Calculated properties

1. Al4AsIn3Sb6 (R3m, no. 160), neutral In vacancy (next to 1 As and 3 Sb), cell size N_atoms = 42: DFT (LDA) (remark: doubtful: the moment doesn't fit the electron count, so bands are partly filled on this k-mesh) cell spin magnetic moment 0.563 μB, maximum local spin moment 0.195 μB
2. Fe4Ni3 (11-20) surface (R3m, no. 160), 4.9 Å slab: DFT-PBEsol net magnetic moment μ 1.86 Bohr magnetons per atom
3. Al2GaInP4 (R3m, no. 160), neutral P vacancy (next to 1 Al and 3 In), 32-atom host supercell, chemical potentials taken from the elemental phases: DFT (LDA) (remark: doubtful: it includes the strain energy of another functional's geometry) ΔE_f 2.49 eV
4. AlAuMoTi (Pmmm, no. 47), neutral Al on the Ti site, cell size N_atoms = 32: DFT-PBEsol density of states within about 0.4 eV of the Fermi energy 0.624 states/eV per atom
5. MnSe8Ti4 (R-3m, no. 166), Pb on the Ti site (site 2 of 2), on 1 of 16 sublattice sites: mBEEF (remark: doubtful: it includes the strain energy of another functional's geometry) substitution energy 2.94 eV
6. CaMgAu2 (R-3m): mBEEF density of states within about 0.2 eV of the Fermi energy 0.436 states/eV per atom, mean magnitude of the group velocity on the Fermi surface 7.941 10⁵ m/s
7. B2HgO6Sn (R-3, no. 148), neutral B vacancy, 40-atom host supercell, chemical potentials taken from the elemental phases: DFT-PBEsol ΔE_f 10.46 eV
8. Ga3Sc5 (C2/m, no. 12): r2SCAN+SOC density of states within about 0.4 eV of the Fermi energy 0.802 states/eV per atom
9. Pd8Rh (I4/mmm, no. 139), neutral Rh on the Pd site (next to 10 Pd and 2 Rh), cell size N_atoms = 27: DFT-r2SCAN avg. 1NN radial relaxation around the defect (+ outward, − inward) -0.013 Å, largest host-atom relaxation distance 0.038 Å
10. Se8V3W (Cm, no. 8): rVV10 net magnetic moment μ 0.19 Bohr magnetons per atom
11. F3LiMoNa2O3 (R3, no. 146): DFT-PBEsol bulk elastic modulus 51 GPa
12. Ti3Se4 (P63/m): DFT-HSE06 density of states within about 0.4 eV of the Fermi energy 0.346 states/eV per atom
13. CuMg6Pd2 (11-20) surface (P-3m1, no. 164), 9.1 Å slab: HSE12s work function Φ 3.87 eV
14. LaO2 (C2/m), (010) surface, 6.1 Å film: DFT (LDA) valence band maximum below the vacuum level 3.54 eV
15. Pt4Ni (I4/m), (110) surface, 8.6 Å film: PBEsol+DMFT maximum long-time d-shell magnetic moment in the paramagnetic phase 0.501 μB, largest instantaneous d-shell magnetic moment 1.068 μB, quasiparticle mass enhancement 1.370
16. DyPtSb (F-43m): PBEsol+SOC net magnetic moment μ 1.59 Bohr magnetons per atom
17. ordered AlP0.6Sb0.4 (Imm2, no. 44), neutral P vacancy (site 1 of 2), 50-atom host supercell, chemical potentials taken from the elemental phases: DFT-HSE06 (remark: doubtful: it includes the strain energy of another functional's geometry) ΔE_f 4.21 eV
18. α-CW, Mg on the W site, 2.78% Mg substitution: DFT-r2SCAN lattice parameter a 2.918 Å, c lattice constant 2.832 Å, doped-site bond distance d_avg, averaged over the 6 nearest neighbours 2.292 Å, volumetric strain based on volume per atom 0.236 %
19. CsMo2O8V (10-10) surface (P-3m1, no. 164), 4.9 Å slab: PBEsol+SOC (remark: doubtful: it includes the strain energy of another functional's geometry) γ_surf 1.35 J/m2
20. PtRh3Sr2 (R-3m, no. 166), neutral Rh on the Pt site, 24-atom host supercell, chemical potentials taken from the elemental phases: r2SCAN+D3(BJ)-ATM ΔE_f 1.24 eV
21. Cu9In2Zr (R-3m, no. 166), neutral In vacancy, cell size N_atoms = 36: BEEF-vdW density of states within about 0.4 eV of the Fermi energy 0.457 states/eV per atom
22. BaPPd (100) surface (I4_1md, no. 109), 4.4 Å slab: DFT-r2SCAN mean nearest-neighbor separation 2.586 Å, slab thickness between the outermost nuclei 3.540 Å, closest atom–atom distance 2.303 Å
23. HfSe6TaTi (Cm, no. 8): HSE06+D3(BJ) density of states within about 0.2 eV of the Fermi energy 0.287 states/eV per atom
24. Cd3STe3Zn (11-20) surface (R3m, no. 160), 4.4 Å slab: HSE12 electron affinity χ 3.04 eV
25. CsHgInCl6 (P312): OFR2 (remark: doubtful: it includes the strain energy of another functional's geometry) formation energy per atom -1.30 eV per atom
26. AlGe2Mo2Si (Amm2, no. 38): vdW-DF3-opt2 density of states within about 0.4 eV of the Fermi energy 0.408 states/eV per atom
27. V, (111) slab, ~8 Å thick, outermost V replaced by W: DFT-HSE06 density of states within about 0.2 eV of the Fermi energy 0.649 states/eV per atom
28. C4Ge2Si5Sn (Pm, no. 6), neutral Si vacancy (site 3 of 5), cell size N_atoms = 24: DFT-HSE06 density of states within about 0.4 eV of the Fermi energy 0.109 states/eV per atom
29. Co3Fe2Pt2 (C2/m, no. 12): DFT-PBEsol density of states within about 0.4 eV of the Fermi energy 1.134 states/eV per atom, spin polarization ratio near the Fermi energy -40.63 %, Hill-averaged shear modulus G_H 90.72 GPa, E_Hill 240.2 GPa, maximum local spin moment 2.688 μB, Hill-averaged Poisson ratio 0.324
30. LaPt2TiZn (I-4m2, no. 119): PBEsol+DMFT theoretical band gap 0.00 eV
31. Al2GaS3 (C2/m): DFT-r2SCAN (remark: doubtful: it includes the strain energy of another functional's geometry) formation energy per atom -0.93 eV per atom
32. CmAs (001) surface (Fm-3m, no. 225), 5.8 Å slab: optB86b-vdW+SOC (remark: doubtful: it includes the strain energy of another functional's geometry) γ_surf 0.91 J/m2